With HSE06, we obtain for HgZn4Te4S in I-4 a calculated band gap of 1.73 eV. Calculations on Ir2RhAl3 in Cmmm, no. 65 ((001) in-plane biaxial strain of +2%, no out-of-plane cell relaxation) with HSE06 yield a lowest optical-branch frequency at the BZ center (negative for an imaginary mode) of 106.4 1/cm. Calculations on Ba2GeAl in R3m, no. 160 with PET-OMAD-S (machine-learned potential) yield a lowest optical-branch frequency at the BZ center (negative for an imaginary mode) of -97.64 1/cm. In experiments on unstrained C (graphite, P63/mmc), the highest zone-centre phonon is 1588 cm⁻¹ (E1u infrared-active mode, infrared spectroscopy). Calculations on graphite (C) in P63/mmc (+1% uniaxial strain along [1-100]) with r2SCAN+rVV10 (remark: without LO-TO splitting) yield a highest optical phonon frequency at Γ of 1598 1/cm. Calculations on NbCo2B4 in Immm with optB88-vdW yield an average DOS within approximately ±0.2 eV of the Fermi level of 0.308 states/eV per atom. Calculations on wolframite InTaO4 in P2/c, no. 13 ([100]–[010] shear strain: +6.75%) with HSE06+BSE yield an E_b (lowest direct exciton) of 0.503 eV and a n(589 nm) with excitonic effects of 2.227. With PET-OMat-S (machine-learned potential), we obtain for Fe4Al3 in I4/mmm, no. 139 (+3% strain applied along the [001] axis) a lowest optical-branch frequency at the BZ center (negative for an imaginary mode) of 120.1 1/cm. With TM, we obtain for Ga2Se3 in R-3c, no. 167 an average DOS within approximately ±0.2 eV of the Fermi level of 0.075 states/eV per atom. With PBEsol, we obtain for MnFeB2 in Amm2 a Poisson's ratio ν_H in the Hill approximation of 0.242, a longitudinal acoustic velocity (polycrystalline average) of 8.778 km/s, a polycrystalline transverse sound velocity of 5.120 km/s and an elastic Debye temperature θ_D of 848.3 K. Calculations on Ga4BP4Sb in R3m, no. 160 (at p = 9 GPa) with HSE12s yield a mean atomic volume of 18.4 Å3/atom. Calculations on Sr2LuWO6 in C2/m with PBEsol yield a mean atomic volume of 13.4 Å3/atom. Calculations on ZnCdSn2P2As2 in C2, no. 5 (+1% strain applied along the [001] axis) with HSE06 yield a calculated band gap of 0.87 eV.